Calculated properties

[SevenNet-0+D3(BJ) (machine-learned potential)] trigonal Hf2ZrS3Se3 (P3m1), As_S center (site 3 of 3), 1 of 12 replaced: substitution energy = 2.30 eV
[PBE+D3(BJ)] trigonal ordered In0.75Ga0.25S (P3m1), Hg_In center (site 1 of 3), 1 of 12 replaced (remark: doubtful): substitution energy = 1.47 eV
[MACE-MPA-0 (machine-learned potential)] cubic Fe3InC (Pm-3m): volume = 11.7 Å³/atom
[optB88-vdW] orthorhombic AuCuSn2 (Pnnm) (remark: doubtful: it includes the strain energy of another functional's geometry): formation energy = -0.10 eV/atom